First-principles data

At the transition-state theory on r2SCAN+rVV10 level, the reaction O-H* + Ru(dmbd)(CO)3 → O-Ru(CO)3(dmbd·H)* (Ru(dmbd)(CO)3 = tricarbonyl(2,3-dimethylbutadiene)ruthenium) at a full inhibitor layer of (dimethylamino)trimethylsilane (bound by SiMe3(NMe2) + H* → SiC3H9* + C2H7N; 2.8 per nm²), less one molecule per cell, on amorphous SiO2 with 4.1 OH/nm² (1.45 nm² cell, gas at 10 Pa) (remark: not checked against measurements; one patch of a glass that a learned potential made; the product can fall back, so it assumes a further step that takes 1 s; the slab has a lower form; with estimated vibrations) shows a log10 of net reaction events per site per second at 150 °C, disregarding competing reactions of -22.5, a log10 of net reaction events per site per second at 250 °C, disregarding competing reactions of -20.3 and a log10 of net reaction events per site per second at 350 °C, disregarding competing reactions of -19.7. At the transition-state theory on rev-vdW-DF2//r2SCAN+rVV10 level, the reaction MoCl5 → MoCl4* + Cl* at a full inhibitor layer of (dimethylamino)trimethylsilane (bound by SiMe3(NMe2) → SiC5H14N* + ½ H2; 1.9 per nm²) on Ru(0001) (clean surface) (1.57 nm² cell, gas at 10 Pa) (remark: not checked against measurements; the inhibitors move aside, over an unknown barrier; the product can fall back, so it assumes a further step that takes 1 s; with estimated vibrations) shows a log10 of net reaction events per site per second at 250 °C, disregarding competing reactions of 2.3, a log10 of net reaction events per site per second at 400 °C, disregarding competing reactions of 1.9 and a log10 of net reaction events per site per second at 550 °C, disregarding competing reactions of 1.7. According to transition-state theory on rev-vdW-DF2//r2SCAN+rVV10, the reaction OctPO3H2 → C8H18O3P* + H* (by O-H scission, opening one of the surface's Si-N bonds; OctPO3H2 = octylphosphonic acid) on amorphous Si3N4 with 4.3 NH2 and 4.3 NH per nm² (2.33 nm² cell, gas at 10 Pa) (remark: this method missed its lab check on sticking probabilities; a higher saddle may lie on the way; its edge-sharing tetrahedra may be unusually reactive; one patch of a glass that a learned potential made; the product can fall back, so it assumes a further step that takes 1 s; the slab has a lower form) has a log10 of net reaction events per site per second at 150 °C, disregarding competing reactions of 1.8, a log10 of net reaction events per site per second at 250 °C, disregarding competing reactions of 0.4, a log10 of net reaction events per site per second at 350 °C, disregarding competing reactions of -2.3 and a log10 of net reaction events per site per second at 450 °C, disregarding competing reactions of -4.4.